Simulation summary

| formula | space group | case | method | remark | result |
|---|---|---|---|---|---|
| Sn<sub>3</sub>Cd<sub>4</sub>Se<sub>2</sub>Te<sub>5</sub> | R3m | on the lattice of Pb4Sn3Se2Te5 | PBEsol | - | D(E) averaged from about 0.4 eV below to about 0.4 eV above E<sub>F</sub> 0.259 states/eV per atom |
| Pd4Al3Ga3 | Pm | Pm order with 61% unlike pairs | PBEsol | - | D(E) averaged from about 0.4 eV below to about 0.4 eV above E<sub>F</sub> 0.259 states/eV per atom; energy difference ΔE with respect to the P2/c ordered configuration 2.151 meV per atom |
| HfNi<sub>6</sub>Ge<sub>4</sub> | P-6m2 | - | PBEsol | - | D(E) averaged from about 0.4 eV below to about 0.4 eV above E<sub>F</sub> 0.502 states/eV per atom; arithmetic mean of the Voigt and Reuss shear moduli 61.99 GPa; isotropic Young's modulus in the Voigt–Reuss–Hill (VRH) scheme 167.4 GPa; elastic constant C<sub>11</sub> 254.8 GPa; elastic constant C<sub>12</sub> 154.9 GPa; elastic constant C<sub>13</sub> 146.3 GPa |
| Pt2Ni3TiAl6 | Amm2 | +0.75% uniaxial strain along [100] | PBEsol | doubtful: the average over energy may be far from the value at the Fermi level itself, and can even change the other way | D(E) averaged from about 0.4 eV below to about 0.4 eV above E<sub>F</sub> 0.474 states/eV per atom |
| SnCdCu<sub>2</sub>Te<sub>4</sub> | Aem2 | - | BEEF-vdW | - | D(E) averaged from about 0.4 eV below to about 0.4 eV above E<sub>F</sub> 0.395 states/eV per atom |
| Sn<sub>8</sub>Pt<sub>3</sub>Pd | Pm-3m | - | AM05 | doubtful | D(E) averaged from about 0.4 eV below to about 0.4 eV above E<sub>F</sub> 0.421 states/eV per atom |
| Pt<sub>2</sub>SnNbS<sub>8</sub> | C2/m | - | HSE12 | - | D(E) averaged from about 0.4 eV below to about 0.4 eV above E<sub>F</sub> 0.141 states/eV per atom |
| InFeO<sub>4</sub> | P2<sub>1</sub>/c | on the lattice of RuInO4 | vdW-DF-cx | - | D(E) averaged from about 0.4 eV below to about 0.4 eV above E<sub>F</sub> 0.344 states/eV per atom; electron spin polarization in an energy window around E<sub>F</sub> -13.94 %; largest atomic spin magnetic moment 2.286 Bohr magnetons |